{"formula": "amorphous Sn26.7In8O65.3", "xc": "r2SCAN with HSE06's shift", "remark": "a learned potential made the glass", "calculated Tauc optical gap [eV]": 2.145, "RI at 633 nm": 2.092}
{"formula": "amorphous La41Hf24Nb18Ti17 oxide", "xc": "r2SCAN with HSE06's shift", "remark": "a learned potential made the glass", "calculated Tauc optical gap [eV]": 4.512, "RI at 633 nm": 2.128}